Calculated properties

Formula  Space group  System  Method  Volume [Å³/atom]
AlInPAs  Pmm2, No. 25  +3% biaxial strain in the (001) plane  r²SCAN  24.8
distrontium silicate (Sr2SiO4)  I4/mmm, No. 139  -  SevenNet-l3i5 (machine-learned potential)  12.4